formula & system & functional & remark & vertical level above valence band of Al0.25Ga0.75N (charge +2 to +1) [eV] & relaxation energy after the vertical transition (charge +2 to +1) [eV] & vertical level above valence band of Al0.25Ga0.75N (charge +1 to +2) [eV] & relaxation energy after the vertical transition (charge +1 to +2) [eV] & mass-weighted displacement ΔQ between the charge states (+2/+1) [amu^½ Å] \\
\hline
an O vacancy near the interface of Al2O3 on Al0.25Ga0.75N(0001) & 1.1 Å into the amorphous Al2O3 from interface 2, the N face, (000-1), of Al0.25Ga0.75N against Al2O3, at a site bonded to 3 Al & HSE06 hybrid DFT & one site in one model; a metastable level; a nearby site is lower; a lower state of another sort isn't counted; the defect moves or rebonds away from this site; a lower structure may be missing; this method missed its lab check; includes rebonding & 3.85 & 1.92 & 0.61 & 1.32 & 16.3 \\